Simulation summary

crystal  space group  system  measured  method  remark  result
orthorhombic Sr2SnC3  #47  -  -  r2SCAN+rVV10  -  formation energy from the elements -0.10 eV per atom
orthorhombic NiGaF5  #20  -  -  r2SCAN+U  -  average volume per atom 11.0 Å³ per atom
monoclinic VSi2O6  #15  -  -  r2SCAN+U  the magnetic order is undecided  net magnetization 0.11 Bohr magnetons per atom
Na2SnOsO6  P21/c  -  -  r2SCANh  -  calculated direct band gap 0.83 eV; density 6.66 g/cm^3; energy relative to competing phases 68 meV atom⁻¹
tetragonal SnSe (tin selenide)  #87  -  -  G0W0 from r2SCAN (with r2SCAN's spin-orbit coupling added)  -  calculated minimum direct band gap (G0W0+SOC) 1.99 eV; calculated G₀W₀+SOC gap difference Eg(direct) − Eg(fundamental) 0.45 eV
orthorhombic Ti2Nb7S14  #63  -  -  r2SCAN meta-GGA  -  G 67 GPa; Young's modulus (Y) 159 GPa
NbO2F  Cmcm  -  -  r2SCAN meta-GGA  -  net magnetization 0.00 Bohr magnetons per atom
HfVZn2  R-3m  -  -  r2SCAN meta-GGA  -  density 9.57 g/cm^3; energy relative to competing phases -4 meV atom⁻¹; cohesive energy of the solid 3.71 eV per atom; total DOS at the Fermi energy 0.39 per eV per atom
monoclinic Cs10Ge4MoS16  #8  -  -  r2SCAN meta-GGA  -  density 3.29 g/cm^3; energy relative to competing phases 19 meV atom⁻¹; cohesive energy of the solid 3.57 eV per atom
BaPbGe  P2/m  start: HSE06  -  G0W0 from HSE06 with spin-orbit coupling  -  G₀W₀ margin of the topological class 0.16 eV; signed inversion gap at the G0W0 level (negative when bands are inverted) -2.40 eV; lasting inversion energy from one-shot GW -0.16 eV
monoclinic MnHfN  #11  -  -  r2SCAN meta-GGA  -  largest atom-resolved magnetic moment 3.21 μ_B; saturation magnetization 0.00 T; magnitude of the spin polarization at the Fermi level 0.00 %; energetic preference for ferromagnetism over the lowest-lying alternative ordering -12 meV per magnetic atom
rhombohedral Mg14AlCr3O6(CO3)14  #146  -  -  r2SCAN meta-GGA  the magnetic order is undecided  net magnetization 0.04 Bohr magnetons per atom
Na6Li2Co5MnW6O28  Cm  -  -  r2SCAN+U  -  formation energy from the elements -1.99 eV per atom
orthorhombic Zn4In2AsPTe4  #25  -  -  r2SCAN+rVV10  -  average volume per atom 27.6 Å³ per atom
orthorhombic YTiN  #35  -  -  r2SCAN meta-GGA  -  average volume per atom 16.4 Å³ per atom
trigonal Ca9SiSb2N2  #164  -  -  r2SCAN meta-GGA  -  K0 49 GPa
rhombohedral Er2Mn3Ru4B6  #166  -  -  r2SCAN meta-GGA  4f moments left out  net magnetic moment per magnetic atom with unconstrained spin directions 1.23 μ_B; magnetization allowing for noncollinear spins 0.23 T
tetragonal Co4Ni4Pd  #139  -  -  r2SCAN meta-GGA  -  K0 215 GPa
tetragonal ZrO2 (zirconia)  #85  -  ZrO2 (ZrO2 type, 7-coordinated, P21/c): bulk modulus = 210 GPa  r2SCAN meta-GGA  -  K0 209 GPa
double perovskite NaNdMnWO6  -  -  -  r2SCAN meta-GGA  -  G 58 GPa; Young's modulus (Y) 151 GPa
monoclinic LuAl3O6  #15  -  -  r2SCAN+rVV10  -  formation energy from the elements -3.48 eV per atom
rhombohedral CoTcO3(01-12)  #161  -  -  r2SCAN meta-GGA  may be polar  surface formation energy 1.48 J/m²
orthorhombic FeMoF6  #74  -  -  r2SCAN+U  -  average volume per atom 19.1 Å³ per atom
orthorhombic MgSc2S4 (magnesium scandium sulfide)  #63  -  -  r2SCAN meta-GGA  -  net magnetization 0.00 Bohr magnetons per atom